In₉Ni₂Ba (No. 191) by r2SCAN+rVV10 -> elongation of the equilibrium shape 1, flatness of the equilibrium shape 1.04, mean surface energy of the equilibrium shape 0.69 J/m², formation energy of a 5 nm particle -0.147 eV per atom, sphericity of the equilibrium shape 0.96, share of the equilibrium shape on {0001} 8.3 %
FeSi-type RuGe by r2SCAN+rVV10 -> elongation of the equilibrium shape 1, flatness of the equilibrium shape 1, mean surface energy of the equilibrium shape 2.123 J/m², formation energy of a 5 nm particle -0.050 eV per atom
double perovskite YSr₂SbO₆ by r2SCAN+rVV10 -> elongation of the equilibrium shape 1.01, flatness of the equilibrium shape 1.01, share of the equilibrium shape on its main form of face 27 %, mean surface energy of the equilibrium shape 1.493 J/m², formation energy of a 5 nm particle -2.847 eV per atom, sphericity of the equilibrium shape 0.93
Tb5Se4 (R-3m) by r2SCAN+rVV10 -> elongation of the equilibrium shape 1.11, flatness of the equilibrium shape 1, mean surface energy of the equilibrium shape 0.75 J/m², formation energy of a 5 nm particle -1.651 eV per atom, sphericity of the equilibrium shape 0.83
Ca3Y4S8 (C2/m) by r2SCAN meta-GGA -> elongation of the equilibrium shape 1.05, flatness of the equilibrium shape 1.01, mean surface energy of the equilibrium shape 0.589 J/m², formation energy of a 5 nm particle -2.261 eV per atom, sphericity of the equilibrium shape 0.81
HgEu₃O (No. 221) by r2SCAN meta-GGA -> elongation of the equilibrium shape 1, flatness of the equilibrium shape 1, share of the equilibrium shape on its main form of face 42 %, mean surface energy of the equilibrium shape 0.657 J/m², formation energy of a 5 nm particle -1.326 eV per atom, sphericity of the equilibrium shape 0.96
CoVB₃ (No. 63) by r2SCAN+rVV10 -> elongation of the equilibrium shape 1.03, flatness of the equilibrium shape 1.03, mean surface energy of the equilibrium shape 2.902 J/m², formation energy of a 5 nm particle -0.426 eV per atom, sphericity of the equilibrium shape 0.90
CdGdCsS₃ (No. 63) by r2SCAN meta-GGA -> elongation of the equilibrium shape 1.17, flatness of the equilibrium shape 1.54, share of the equilibrium shape on its main form of face 39 %, mean surface energy of the equilibrium shape 0.37 J/m², formation energy of a 5 nm particle -1.575 eV per atom, sphericity of the equilibrium shape 0.87
IrNiP (No. 216) by r2SCAN meta-GGA -> elongation of the equilibrium shape 1, flatness of the equilibrium shape 1, share of the equilibrium shape on its main form of face 37 %, mean surface energy of the equilibrium shape 1.585 J/m², formation energy of a 5 nm particle -0.361 eV per atom, sphericity of the equilibrium shape 0.97
TiAg₂TeO₆ (No. 146) by r2SCAN+rVV10 (remark: with most of the surface rearranged) -> elongation of the equilibrium shape 1
CoLaSi (No. 129) by r2SCAN+rVV10 -> elongation of the equilibrium shape 1, flatness of the equilibrium shape 2.57, share of the equilibrium shape on its main form of face 52 %, mean surface energy of the equilibrium shape 0.99 J/m², formation energy of a 5 nm particle -0.462 eV per atom, sphericity of the equilibrium shape 0.80
Al₄V₂Zr (No. 139) by r2SCAN meta-GGA -> elongation of the equilibrium shape 1, flatness of the equilibrium shape 1.082, share of the equilibrium shape on its main form of face 36 %, mean surface energy of the equilibrium shape 2.02 J/m², formation energy of a 5 nm particle -0.219 eV per atom, sphericity of the equilibrium shape 0.97
Ca2Rh3In (R-3m) by r2SCAN meta-GGA -> elongation of the equilibrium shape 1, flatness of the equilibrium shape 1.012, share of the equilibrium shape on its main form of face 28 %, mean surface energy of the equilibrium shape 1.27 J/m², formation energy of a 5 nm particle -0.337 eV per atom, sphericity of the equilibrium shape 0.98
Nb₂HfC₃ (No. 164) by r2SCAN meta-GGA -> elongation of the equilibrium shape 1, flatness of the equilibrium shape 1.002, share of the equilibrium shape on its main form of face 100 %, mean surface energy of the equilibrium shape 1.66 J/m², formation energy of a 5 nm particle -0.623 eV per atom, sphericity of the equilibrium shape 0.81
Ti3GaO (Cmcm) by r2SCAN meta-GGA -> elongation of the equilibrium shape 1.13, flatness of the equilibrium shape 1.02, share of the equilibrium shape on its main form of face 41 %, mean surface energy of the equilibrium shape 1.918 J/m², formation energy of a 5 nm particle -1.249 eV per atom, sphericity of the equilibrium shape 0.93
Bi₃La₅ (No. 193) by r2SCAN meta-GGA -> elongation of the equilibrium shape 1, flatness of the equilibrium shape 1.08, share of the equilibrium shape on its main form of face 40 %, mean surface energy of the equilibrium shape 0.745 J/m², formation energy of a 5 nm particle -0.797 eV per atom, sphericity of the equilibrium shape 0.95
Co₄FeMn₃ (No. 123) by r2SCAN+rVV10 -> elongation of the equilibrium shape 1, flatness of the equilibrium shape 1.013, mean surface energy of the equilibrium shape 2.87 J/m², formation energy of a 5 nm particle 0.084 eV per atom, sphericity of the equilibrium shape 0.98
Ba₂GeAs₂ (No. 14) by r2SCAN+rVV10 -> elongation of the equilibrium shape 1.02, flatness of the equilibrium shape 1.083, share of the equilibrium shape on its main form of face 21 %, mean surface energy of the equilibrium shape 0.65 J/m², formation energy of a 5 nm particle -0.951 eV per atom, sphericity of the equilibrium shape 0.94
WAlO₄ (No. 12) by r2SCAN meta-GGA -> elongation of the equilibrium shape 1.12, flatness of the equilibrium shape 1.51, share of the equilibrium shape on its main form of face 36 %, mean surface energy of the equilibrium shape 1.467 J/m², formation energy of a 5 nm particle -2.583 eV per atom, sphericity of the equilibrium shape 0.89
GdAsTe (No. 62) by r2SCAN+rVV10 -> elongation of the equilibrium shape 1.023, flatness of the equilibrium shape 1.05, share of the equilibrium shape on its main form of face 27 %, mean surface energy of the equilibrium shape 0.93 J/m², formation energy of a 5 nm particle -1.196 eV per atom, sphericity of the equilibrium shape 0.95
Pt₃V₂ (No. 139) by r2SCAN meta-GGA -> elongation of the equilibrium shape 1, flatness of the equilibrium shape 1.54, share of the equilibrium shape on its main form of face 30 %, mean surface energy of the equilibrium shape 2.067 J/m², formation energy of a 5 nm particle -0.368 eV per atom, sphericity of the equilibrium shape 0.92
Zr₇Te (No. 225) by r2SCAN meta-GGA -> elongation of the equilibrium shape 1, flatness of the equilibrium shape 1, share of the equilibrium shape on its main form of face 40 %, mean surface energy of the equilibrium shape 1.47 J/m², formation energy of a 5 nm particle 0.079 eV per atom, sphericity of the equilibrium shape 0.96
IrBa₃O₅ (No. 71) by r2SCAN meta-GGA -> elongation of the equilibrium shape 1.06, flatness of the equilibrium shape 1.103, share of the equilibrium shape on its main form of face 30 %, mean surface energy of the equilibrium shape 0.78 J/m², formation energy of a 5 nm particle -2.169 eV per atom, sphericity of the equilibrium shape 0.93
PtTe₅ (No. 10) by r2SCAN+rVV10 -> elongation of the equilibrium shape 1.14, flatness of the equilibrium shape 1.4, share of the equilibrium shape on its main form of face 40 %, mean surface energy of the equilibrium shape 0.343 J/m², formation energy of a 5 nm particle -0.088 eV per atom, sphericity of the equilibrium shape 0.87
Bi₃Nd₅ (No. 193) by r2SCAN+rVV10 -> elongation of the equilibrium shape 1, flatness of the equilibrium shape 1.023, share of the equilibrium shape on its main form of face 44 %, mean surface energy of the equilibrium shape 1.02 J/m², formation energy of a 5 nm particle -0.717 eV per atom, sphericity of the equilibrium shape 0.95
beta-MoSi2 (P6222) by r2SCAN meta-GGA -> elongation of the equilibrium shape 1, flatness of the equilibrium shape 1, share of the equilibrium shape on its main form of face 46 %, mean surface energy of the equilibrium shape 2.128 J/m², formation energy of a 5 nm particle -0.221 eV per atom, sphericity of the equilibrium shape 0.97
GdGa2 (P6/mmm) by r2SCAN meta-GGA -> elongation of the equilibrium shape 1, flatness of the equilibrium shape 1.08, mean surface energy of the equilibrium shape 1.142 J/m², formation energy of a 5 nm particle -0.545 eV per atom, sphericity of the equilibrium shape 0.92
Nb₄TiC₄ (No. 87) by r2SCAN meta-GGA -> elongation of the equilibrium shape 1, flatness of the equilibrium shape 1.088, share of the equilibrium shape on its main form of face 60 %, mean surface energy of the equilibrium shape 2.04 J/m², formation energy of a 5 nm particle -0.506 eV per atom, sphericity of the equilibrium shape 0.83
ZrY₅N₄ (No. 12) by r2SCAN meta-GGA -> elongation of the equilibrium shape 1.03, flatness of the equilibrium shape 1.161, share of the equilibrium shape on its main form of face 52 %, mean surface energy of the equilibrium shape 0.97 J/m², formation energy of a 5 nm particle -1.346 eV per atom, sphericity of the equilibrium shape 0.84
ε-Hf₃N₂ by r2SCAN meta-GGA -> elongation of the equilibrium shape 1.12, flatness of the equilibrium shape 1, share of the equilibrium shape on its main form of face 90.8 %, mean surface energy of the equilibrium shape 1.87 J/m², formation energy of a 5 nm particle -1.376 eV per atom, sphericity of the equilibrium shape 0.84
MgS2O7 (P-1) by r2SCAN meta-GGA -> elongation of the equilibrium shape 1.37, flatness of the equilibrium shape 1.29, share of the equilibrium shape on its main form of face 36 %, mean surface energy of the equilibrium shape 0.35 J/m², formation energy of a 5 nm particle -1.750 eV per atom, sphericity of the equilibrium shape 0.838
aluminium diboride (No. 191) by r2SCAN meta-GGA -> elongation of the equilibrium shape 1, flatness of the equilibrium shape 1.56, share of the equilibrium shape on its main form of face 44 %, mean surface energy of the equilibrium shape 1.453 J/m², formation energy of a 5 nm particle 0.055 eV per atom, sphericity of the equilibrium shape 0.92